Computed values

| compound | space group | case | method | remark | result |
|---|---|---|---|---|---|
| LiPrGe | P6̄2m | - | DFT (PBEsol) | - | volume per atom 21.2 A^3/atom |
| HfTi₂Ge₂ | P4/mbm | V_Hf (q = 0), pure-element reservoirs, 30-atom supercell | DFT (PBEsol) | - | ΔEf 3.15 eV |
| Sn2PtS6 | - | neutral S vacancy (next to 1 Pt and 2 Sn) in a sheet, 27-atom cell | DFT (r2SCAN) | doubtful | EA 4.88 eV |
| Mg₄VN₄ | P4̄3m | - | PET-OMat-S (machine-learned potential) | - | bulk modulus B 126 GPa |
| Al₅P₂As₃(100) slab | C2 | 4.4 Å thick film | BEEF-vdW | - | ionisation energy 5.00 eV |
| Hf4Zr4C4N | C2/m | - | DFT (r2SCAN) | doubtful: the average over energy may be far from the value at the Fermi level itself, and can even change the other way | electronic DOS in a window of about ±0.4 eV centered on the Fermi energy 0.343 states/eV per atom |
| HfTi₄N₅ | Immm | - | DFT (PBEsol) | without LO-TO splitting | highest optical phonon frequency at Γ 616 1/cm |
| BaZnP | C2/m | - | PET-MAD-S 1.6 (machine-learned potential) | - | polycrystalline shear modulus in the Voigt-Reuss-Hill approximation 22.36 GPa; E_Hill 57.22 GPa; Poisson's ratio from the Hill-averaged bulk and shear moduli 0.280; longitudinal wave speed cL in a polycrystal 3.953 km/s; polycrystalline shear wave velocity 2.187 km/s; Debye temperature derived from elastic moduli 239.8 K |